First-principles data

Task: estimate the GW (G0W0 from r2SCAN) result for In6AlSb7 (space group R3).
Answer: computed direct gap E<sub>g</sub>,dir 0.526 eV

Q: What does optB88-vdW give for Li<sub>2</sub>ZnBr<sub>2</sub>I<sub>2</sub> (space group P1) (+2% uniaxial strain along [010], other dimensions held)?
A: The computed direct gap E<sub>g</sub>,dir is 3.307 eV.